Relaxed structures from a DFT study of the reaction SiH2Cl2(g) → SiHCl2* + H* (dissociative adsorption) at the two atoms of one dimer (bare Si and bare Si) on clean Ge(001)-2×1, with its top layer of Si

They can include metastable forms and reference structures, such as a clean host or a free molecule. Learned potentials proposed many of the starting structures, and made any amorphous part.

A slab (Cl2Ge96H34Si17), relaxed in r2SCAN+rVV10 with the first 64 atoms held:
149
Lattice="16.001 0 0 0 16.001 0 0 0 25" pbc="T T F"
H 2 0.829 6
H 6 0.829 6
H 10.001 0.829 6
H 14.001 0.829 6
H 2 3.171 6
H 6 3.171 6
H 10.001 3.171 6
H 14.001 3.171 6
H 2 4.829 6
H 6 4.829 6
H 10.001 4.829 6
H 14.001 4.829 6
H 2 7.171 6
H 6 7.171 6
H 10.001 7.171 6
H 14.001 7.171 6
H 2 8.83 6
H 6 8.83 6
H 10.001 8.83 6
H 14.001 8.83 6
H 2 11.172 6
H 6 11.172 6
H 10.001 11.172 6
H 14.001 11.172 6
H 2 12.83 6
H 6 12.83 6
H 10.001 12.83 6
H 14.001 12.83 6
H 2 15.172 6
H 6 15.172 6
H 10.001 15.172 6
H 14.001 15.172 6
Ge 2 2 7
Ge 6 2 7
Ge 10.001 2 7
Ge 14.001 2 7
Ge 2 6 7
Ge 6 6 7
Ge 10.001 6 7
Ge 14.001 6 7
Ge 2 10.001 7
Ge 6 10.001 7
Ge 10.001 10.001 7
Ge 14.001 10.001 7
Ge 2 14.001 7
Ge 6 14.001 7
Ge 10.001 14.001 7
Ge 14.001 14.001 7
Ge 0 2 8.414
Ge 4 2 8.414
Ge 8.001 2 8.414
Ge 12.001 2 8.414
Ge 0 6 8.414
Ge 4 6 8.414
Ge 8.001 6 8.414
Ge 12.001 6 8.414
Ge 0 10.001 8.414
Ge 4 10.001 8.414
Ge 8.001 10.001 8.414
Ge 12.001 10.001 8.414
Ge 0 14.001 8.414
Ge 4 14.001 8.414
Ge 8.001 14.001 8.414
Ge 12.001 14.001 8.414
Ge 4.035 0 9.834
Ge 7.962 0 9.833
Ge 12.053 0 9.811
Ge 15.947 0 9.813
Ge 4.053 4.001 9.813
Ge 7.952 4.002 9.815
Ge 12.039 4 9.836
Ge 15.963 4.001 9.835
Ge 4.035 8 9.834
Ge 7.965 8.001 9.834
Ge 12.054 8.001 9.811
Ge 15.946 8.001 9.813
Ge 4.054 12 9.813
Ge 7.951 11.999 9.815
Ge 12.038 12 9.835
Ge 15.964 12.001 9.835
Ge 1.973 0 11.122
Ge 10.024 0 11.117
Ge 2.025 4.001 11.121
Ge 9.98 4 11.128
Ge 1.973 8 11.121
Ge 10.027 8 11.119
Ge 2.025 12.001 11.12
Ge 9.98 11.999 11.127
Ge 13.999 0.001 11.34
Ge 6.002 4.001 11.34
Ge 13.999 7.999 11.341
Ge 6.002 12 11.341
Ge 5.998 -0.001 11.366
Ge 14.001 4.003 11.371
Ge 5.999 8.002 11.365
Ge 14.001 11.998 11.369
Ge 1.999 2.001 12.494
Ge 10.004 1.995 12.494
Ge 1.997 6 12.496
Ge 10.006 6.003 12.494
Ge 1.998 10.001 12.493
Ge 10.005 9.997 12.494
Ge 1.999 14 12.495
Ge 10.003 14.005 12.491
Ge 5.998 2.012 12.828
Ge 13.998 1.987 12.833
Ge 6.001 5.992 12.83
Ge 13.991 6.014 12.836
Ge 6 10.01 12.833
Ge 13.992 9.987 12.834
Ge 5.999 13.989 12.831
Ge 13.997 14.013 12.831
Ge 0.126 1.893 14.136
Ge 11.871 1.894 14.139
Ge 3.872 2.108 14.136
Ge 8.125 2.104 14.129
Ge 3.873 5.892 14.137
Ge 8.141 5.903 14.117
Ge 0.121 6.109 14.137
Ge 11.867 6.126 14.148
Ge 0.123 9.892 14.135
Ge 11.868 9.874 14.146
Ge 3.87 10.111 14.136
Ge 8.14 10.101 14.118
Ge 3.872 13.892 14.137
Ge 8.128 13.894 14.129
Ge 0.124 14.109 14.136
Ge 11.87 14.107 14.136
Si 2.967 -0.001 14.849
Si 10.969 4.01 14.84
Si 2.967 8.001 14.848
Si 10.973 11.99 14.839
Si 9.03 0 14.851
Si 1.03 4.002 14.85
Si 1.027 12 14.85
Si 9.008 8.002 14.956
Si 8.748 4.002 15.54
Si 8.752 11.998 15.546
Si 0.745 0 15.568
Si 11.252 0 15.568
Si 3.253 4.001 15.57
Si 0.746 8 15.568
Si 11.301 8.001 15.642
Si 3.25 12.001 15.573
H 8.177 8 16.671
Si 8.305 7.998 18.197
Cl 9.3 6.32 18.715
Cl 9.287 9.681 18.722
H 6.943 7.991 18.756
